Simulation summary

## SrTaP2O8 [C2/m], on the lattice of SrVP2O8
hybrid DFT (HSE06) results
electronic density of states near the Fermi level (within about 0.4 eV): 0.170 states/eV per atom

## CdScAsS [R3m]
evGW@r2SCAN results
calculated band gap: 2.4 eV

## Ge3S2Se [P4/mmm]
DFT (PBEsol) results
formation enthalpy: -0.3 eV atom⁻¹

## GdSH [P6_3/mmc]
DFT (r2SCAN) results
bulk modulus B0: 93 GPa